[r²SCAN] Fe2Co4BeB2 (space group I4/mcm): magnetization M = 1.21 μ_B/atom
[r²SCAN] Al₃RhO₆ (space group R3̄, rhombohedral): magnetization M = 0.00 μ_B/atom
[r2SCAN+U+rVV10] SnVCl₈ (space group P2/m, monoclinic): theoretical direct band gap = 1.40 eV
[r2SCAN+rVV10] AgNb₃Te₆ (space group P6̄2m, hexagonal), spin polarization neglected: D_calc = 6.90 g/cm³, energy of cohesion = 4.26 eV atom⁻¹, DOS(E_F) = 0.773 per eV per atom
[r²SCAN] CsInGa₂ (space group Imm2, orthorhombic): magnetization M = 0.00 μ_B/atom
[r²SCAN] NiIr4 (space group Immm): enthalpy of formation = 0.01 eV atom⁻¹
[r2SCAN+U] Li₂Lu₂FeO₅ (space group C2/m, monoclinic): atomic volume = 11.1 Å3/atom
[HSE06] K4ZnTe3O12 (space group R-3m): theoretical direct band gap = 2.85 eV
[r²SCAN] vanadium monoxide (space group P6₃/mmc, hexagonal): enthalpy of formation = -1.97 eV atom⁻¹ [measured: VO (Fm-3m): formation enthalpy -432 kJ/mol (298 K)]
[HSE06] Tl2PtI4 (space group P4/mmm): theoretical E_gap = 1.83 eV
[HSE06's gap, shifted by Allen-Heine-Cardona theory (PBEsol) and a learned potential's expansion (of a structure that only it relaxed)] magnesium iodide (space group Fd3̄m, cubic): theoretical E_g(300 K) = 3.97 eV
[r²SCAN] Mn₅NbO₁₂ (space group C2/m, monoclinic) (remark: the magnetic order is undecided): magnetization M = 0.00 μ_B/atom
[r²SCAN] RbMn₄O₈ (space group C2/m, monoclinic): D_calc = 5.11 g/cm³, energy of cohesion = 4.87 eV atom⁻¹, DOS(E_F) = 0.16 per eV per atom
[r²SCAN] Ti3CdH (space group Pm-3m): atomic volume = 14.2 Å3/atom
[an optimally tuned hybrid] MgSiO₂(OH)₂ (space group Pm, monoclinic): theoretical E_gap = 8.80 eV
[a learned potential, on a structure that the potential relaxed and DFT didn't] Ti4Ga3 (space group P6/mmm): MLIP-relaxed volume (no DFT relaxation) = 15.76 Å3/atom, formation energy from a machine-learning potential on its own relaxed structure without DFT relaxation = -0.422 eV atom⁻¹, ΔE_MLIP vs. competing phases (MLIP-relaxed, not DFT-relaxed) = 36 meV per atom
[PBE] Cr₂TiO₄F₂ (space group P4₂/mnm, tetragonal): atomic volume = 10.6 Å3/atom
[DD-r2SCANH] KLi₂F₃ (space group Cmc2₁, orthorhombic): theoretical E_gap = 13.18 eV
[r²SCAN] EuNBr (space group C2/m, monoclinic): magnetization M = 0.00 μ_B/atom
[r2SCAN+rVV10] Gd₂CuSb₄ (space group P4̄m2, tetragonal): atomic volume = 25.3 Å3/atom
[r2SCAN+U+rVV10] K₂NiBrCl₄ (space group P4/mmm, tetragonal): theoretical E_gap = 0.44 eV
[r²SCAN] KAg(CO3)F (space group Pmc21): D_calc = 3.68 g/cm³, energy of cohesion = 4.49 eV atom⁻¹
[PBE] yttrium monotelluride (space group Cmcm, orthorhombic): enthalpy of formation = -1.27 eV atom⁻¹
[r²SCAN] Rh8Zn5Te5 (space group I4/m): magnetization M = 0.00 μ_B/atom